Simulation summary

Formula & Symmetry & Case & Functional & Remark & Result & experimental value \\
\hline
rhombohedral Zn5Be2S7 & R3m & - & PBEsol & - & hole effective mass (harmonic mean over directions) 0.513 m_e & - \\
antifluorite Mg2C & - & -0.75% equibiaxial strain in (001) & r²SCAN & - & hole effective mass (harmonic mean over directions) 0.679 m_e; strain-induced change in total energy 1.453 meV atom⁻¹; half-trace of the in-plane stress tensor (compression negative) -2.344 GPa & - \\
orthorhombic Au2TlKI4 & I222 & -3.6% equibiaxial strain in (010) & r²SCAN & doubtful: two programs disagree under PBEsol & hole effective mass (harmonic mean over directions) 1.818 m_e & - \\
monoclinic GaKS2 & C2 & - & mBEEF & - & hole effective mass (harmonic mean over directions) 1.909 m_e & - \\
tetragonal Cs2HAuI6 & I4/mmm & - & r²SCAN & doubtful & hole effective mass (harmonic mean over directions) 1.153 m_e & - \\
triclinic C3H6N8 & P-1 & +2% equibiaxial strain in (001) & rVV10 & doubtful & hole effective mass (harmonic mean over directions) 3.021 m_e & - \\
monoclinic Pt2HfSe6 & C2/m & - & r2SCAN+rVV10 & - & hole effective mass (harmonic mean over directions) 0.678 m_e & - \\
cubic Zn3BeSe4 & P-43m & +3% strain along the [001] axis, no transverse cell relaxation & r²SCAN & - & hole effective mass (harmonic mean over directions) 0.355 m_e; strain-induced change in total energy 5.775 meV atom⁻¹; σ (uniaxial, tension positive) 2.866 GPa & - \\
Ba4SnGe3O12 & P1 & +2% biaxial strain in the (001) plane & PBEsol & - & hole effective mass (harmonic mean over directions) 2.842 m_e; half-trace of the in-plane stress tensor (compression negative) 2.017 GPa & - \\
orthorhombic Zn5MgO6 & C222 & - & r²SCAN & - & hole effective mass (harmonic mean over directions) 0.668 m_e & - \\
hexagonal ZnTe & P6_422 & - & LDA & doubtful: the gap is so narrow that the bands may be inverted & hole effective mass (harmonic mean over directions) 0.051 m_e & ZnTe (zinc blende, F-43m): hole mass = 0.6 m_e (single value) \\
trigonal Ga2In4Te3Se3 & P3m1 & - & vdW-DF & - & hole effective mass (harmonic mean over directions) 0.159 m_e & - \\